Within GGA-PBEsol, Sn2PbSi [#187] (-3% uniaxial strain along [0001]) is found to have a mean atomic volume of 31.5 Å³/atom.